Simulation summary

Formula, Space group, Case, Method, Electron affinity [eV], experimental value
RuSi4P4, "P1, no. 1", "(101) surface plane, terminated by a half layer of P over P and Si, from the bulk band edges", r²SCAN, 4.10, -
Cu2Al2Te3Se, "C2, no. 5", "(20-1) surface plane, terminated by Cu over Se, from the bulk band edges", r2SCAN+rVV10, 3.61, -
α-strontium cyanamide, "Pnma, no. 62", "(100) surface plane, terminated by N over Sr, from the bulk band edges", HSE, 0.47, -
thiospinel CuFeCr4S8, -, "(110) surface plane, terminated by a half layer of Cr2S4 over CuFeCr2S4, from the bulk band edges", r²SCAN, 5.37, -
Rb2MnTe2, "Ibam, no. 72", "(110) surface plane, terminated by Rb over Te, from the bulk band edges", r2SCAN+rVV10, 0.49, -
Co2(SeO3)F2, "Pnma, no. 62", "(011) surface plane, terminated by O over Se, from the bulk band edges", r2SCAN+U, 2.95, -
CsLa2CuSe4, "Cmcm, no. 63", "(100) surface plane, terminated by CsLa2CuSe4 over CsLa2CuSe4, from the bulk band edges", HSE, 2.94, -
lime (calcium oxide), -, "(100) surface plane, terminated by CaO over CaO, from the bulk band edges", r²SCAN, 0.20, CaO (Fm-3m): electron affinity = 0.8 eV (approximate)